First-principles data

Within HSE06, tetragonal (P42/nmc) HfO2 with Al on 12.5% of the cation sites and compensating vacancies on 3.12% of the O sites, with the dopants filling adjacent cation planes in turn, normal to the polar phase's a axis (stress-free, Hf28Al4O62 cell) (remark: the same calculation in r2SCAN+rVV10 missed its lab check; the tetragonal cell is distorted, and is tetragonal only on average; the cell is held, and may deform if free) is found to have a mean strain-clamped static permittivity, electronic plus ionic of 26.3, a smallest principal static relative permittivity, strain-clamped of 17.8, an intermediate principal low-frequency dielectric constant at constant strain, ionic plus electronic of 28.1 and a largest principal static εr at constant strain of 33.0.

gaseous Te(NMe2)(OH) (name: (dimethylamido)(hydroxo)tellurium) was studied in binary-encounter-Bethe (BEB) theory on Hartree-Fock orbitals with an ωB97M-V threshold (remark: not checked against measurements), where its Maxwell-averaged electron ionisation rate coefficient ⟨σv⟩ at Te = 2 eV equals 7.1e-16 m³/s, its Maxwell-averaged electron ionisation rate coefficient ⟨σv⟩ at Te = 3 eV equals 4.3e-15 m³/s, its Maxwell-averaged electron ionisation rate coefficient ⟨σv⟩ at Te = 5 eV equals 2.3e-14 m³/s and its Maxwell-averaged electron ionisation rate coefficient ⟨σv⟩ at Te = 10 eV equals 1e-13 m³/s.

the elementary step CH3CH2C* + * → CH3CHC* + H* on Mo3Si(110) with Si termination was studied in rev-vdW-DF2 (remark: this method missed its lab check), where its activation barrier relative to the adsorbed reactant equals 0.48 eV.

Cu substituting for Co at the Σ5 (310)[001] symmetric tilt grain boundary in fluorite CoSi2 (1.12 at/nm² of solute) was studied in LAK + Landauer transport (remark: the same calculation in r2SCAN missed its lab check on pure metals' clean boundaries; a lower structure may exist; may not be converged), where its impurity-induced excess boundary resistance (resistance × area) equals 0.020 fΩ m², its specific resistance equals 2.50 fΩ m², its ⟨R⟩, average electron reflection probability equals 66.3 % and its area-normalised Landauer conductance, G/A equals 0.2655 ×10¹⁵ S/m².

Within binary-encounter-Bethe (BEB) theory on Hartree-Fock orbitals with an ωB97M-V threshold, gaseous AlCl2(OCH2CF3) (name: dichloro(2,2,2-trifluoroethoxo)aluminium) (remark: not checked against measurements) is found to have a total electron ionization cross section at 100 eV of 15.2 Å², a total electron ionization cross section at 200 eV of 12.8 Å², a total electron ionization cross section at 500 eV of 7.89 Å² and a total electron ionization cross section at 1000 eV of 4.89 Å².

One Te atom in place of Si at a (4,4) stacking fault (quadruple Shockley type) on the (0001) plane of SiC in No. 186 (4H polytype, Zhdanov notation read towards the Si face, charge state 0) was studied in HSE06 on r2SCAN geometries (VASP) (remark: not checked against measurements), where its segregation energy at the site closest to the fault plane (relative to the bulk hexagonal site, negative if bound) equals -0.133 eV and its segregation energy E_seg for the most favorable site near the fault (referenced to the hexagonal site in the bulk, negative values indicate attraction) equals -0.294 eV.

Within transition-state theory on rev-vdW-DF2//r2SCAN+rVV10, the reaction O-SiH2(NHtBu)* + NH3 → O-SiH2(NH2)* + tBuNH2 (co-reactant's ligand exchange; following O-H* + SiH2(NHtBu)2 → O-SiH2(NHtBu)* + tBuNH2; the grafted Si is bonded to one O of the surface) on alpha-cristobalite SiO2 (101) surface, single silanol coverage 4.9 /nm² (cell cross-section 1.63 nm² parallel to the surface) (remark: r2SCAN+rVV10 missed its lab check on barriers; a higher saddle may lie on the way; a lower path may exist; the products lie above the transition state) is found to have a lg(r/s⁻¹) per free surface site, gas → TS, 1 Torr, 100 °C of -2.4, a lg(r/s⁻¹) per free surface site, gas → TS, 1 Torr, 200 °C of -1.6, a lg(r/s⁻¹) per free surface site, gas → TS, 1 Torr, 300 °C of -1.2, a lg(r/s⁻¹) per free surface site, gas → TS, 1 Torr, 400 °C of -0.8, a log k (base 10, s⁻¹) referenced to the adsorbed state, T = 100 °C of 0.4 and a log k (base 10, s⁻¹) referenced to the adsorbed state, T = 200 °C of 2.7.

Within DD-r2SCAN, the H_i-H_i complex in zircon-type ZrSiO4 (lowest-energy configuration for each charge state) (remark: not checked against measurements) is found to have a relaxation volume in charge state 0 of 3.4 Å3, a strain derivative of the formation energy in charge state 0 under tensile biaxial strain in the (001) plane of -113 meV/% and a formation energy change per unit tensile strain under [100] uniaxial stress, defect charge 0 of -54 meV/%.

Within scalar-relativistic r2SCAN, a free pair of neutral cadmium and osmium atoms (lowest of the calculated electronic states) is found to have an energy of the highest occupied orbital at an internuclear distance of 1.5 Å of -4.43 eV, an energy of the highest occupied orbital at an internuclear distance of 1.6 Å of -4.58 eV, an energy of the highest occupied orbital at an internuclear distance of 1.8 Å of -3.87 eV, an energy of the highest occupied orbital at an internuclear distance of 2 Å of -4.30 eV, an energy of the highest occupied orbital at an internuclear distance of 2.2 Å of -4.48 eV and an energy of the highest occupied orbital at an internuclear distance of 2.4 Å of -4.58 eV.

Within r2SCAN+rVV10, a surface Si atom (bonded to H and 2 Si, and to C of the adsorbate; 0.1 Å above the adsorbate-free surface's top heavy atom) beside reacted acetic acid (inserted into a surface Si-Si bond) on dimerized Si(100) (2×1) with a monolayer of H, one on each dimer atom (surface coverage 0.85 nm⁻²) (remark: other products may be lower) is found to have a length of the Si–H bond of 1.50 Å, a length of the shortest silicon–silicon bond of 2.34 Å, a largest bond length d(Si–Si) of 2.36 Å and a distance from surface Si to the bonded C atom of the adsorbate of 1.96 Å.

Within r2SCAN+rVV10, polar orthorhombic (Pca21) ZrO2 with Sc on 3.12% of the cation sites and F on 1.56% of the anion sites (stress-free, one quasi-random Zr31ScO63F cell) (remark: not checked against measurements) is found to have a BH of 210 GPa and a VRH shear modulus of 109 GPa.

bcc W(110) under a thin melt-quenched Al2O3 layer (layer of 48 atoms per nm², mean of 2 samples, 114 Å² surface cell) was studied in LAK + Boltzmann transport (remark: the same calculation in r2SCAN missed its lab check; a learned potential made the layer), where its diffuse scattering fraction 1 - p (0 for specular scattering) equals 0.492, its one surface's contribution to (ρ − ρ0)d in a thick film, averaged over all current directions equals 8.03 μΩ cm nm, its resistivity size-effect coefficient per surface, Δρ × t, thick-film limit, transport along [001] equals 10.07 μΩ cm nm and its resistivity size-effect coefficient per surface, Δρ × t, thick-film limit, transport along [1-10] equals 5.99 μΩ cm nm.